Simulation summary

formula & symmetry & theory & result \\
\hline
Sr$_{2}$FeO$_{3}$S & P4/nmm & r2SCAN & spontaneous magnetization 0.43 T; spin polarization at the Fermi level 53 % \\
MgTaTeO$_{6}$ & P$\bar{3}$1c & r2SCAN & spontaneous magnetization 0.11 T; spin polarization at the Fermi level 35 % \\
RbTl$_{3}$Cr$_{2}$Cl$_{9}$ & P$\bar{3}$m1 & r2SCAN+U+rVV10 & spontaneous magnetization 0.19 T \\
Sc$_{8}$Ga$_{2}$Ge & C2/m & r2SCAN & spontaneous magnetization 0.12 T; spin polarization at the Fermi level 18 % \\